First-principles data

the gas-phase abstraction Co(tmeda)Cl2 + CH3 → Co(tmeda)Cl + CH3Cl (tmeda: tetramethylethylenediamine) was studied in ωB97X-D3(BJ), where its net atomic charge of Co in the first product by Hirshfeld partitioning equals -0.02 e, its length of the newly formed C–Cl bond in the second product equals 1.77 angstrom, its second-product Mayer bond order for the newly created C–Cl bond equals 0.97 and its q(C) (Hirshfeld, second product) equals -0.08 e.